First-principles data

gas-phase reaction Rh(CH2CHCH2)3 → Rh(CH2CHCH2) + CH2CHCH2CH2CHCH2 by transition-state theory on ωB97M-V//PBE0-D3(BJ) with Lindemann falloff (remark: this method missed its lab check on main-group rates; the saddle lies below the separated products; unsure, as CCSD(T) disagrees) → base-10 logarithm of the reaction rate constant in s⁻¹ at 300 °C in N2 at 100 Pa 1.5